Crystal & Space group & Theory & Net moment [μB/atom] \\
\hline
IrLiRb$_2$Br$_6$ & Fm$\bar{3}$m, #225 & r2SCAN+rVV10 & 0.00 \\
Ag$_2$LiPS$_4$ & I222, #23 & r2SCAN+rVV10 & 0.00 \\